First-principles data

Compound; Space group; System; Method; Result
ordered Ga0.5Al0.5As; Cm, #8; -; DFT (PBEsol); formation energy -0.36 eV/atom
VReS4; -; sheet; HSE06 hybrid DFT; ionization energy 6.10 eV
Fe4Co3; R3, #146; at 10 GPa; DFT (PBE); change in volume -12.50 %
Cu2In2Se3S; C2, #5; [010] axis strained uniaxially by +0.8%; SevenNet-l3i5+D3(BJ) (machine-learned potential); "energy relative to the unstrained cell 0.147 meV/atom; uniaxial stress, positive in tension 0.247 GPa"
PtNiSi2; Pmc21, #26; [001] axis strained uniaxially by -3%; DFT (PBE); volume 13.6 Å³/atom
hcp Co; P63/mmc; +1.6% biaxial strain in the (0001) plane; MEAM (force field); "energy relative to the unstrained cell 6.263 meV/atom; mean in-plane stress, positive in tension 5.482 GPa"
ScGaO3; R32, #155; -2.4% equibiaxial strain in (0001); r2SCAN meta-GGA; calculated band gap 4.96 eV
PtSe2; -; 2D slab; DFT-LDA; calculated smallest direct gap 1.506 eV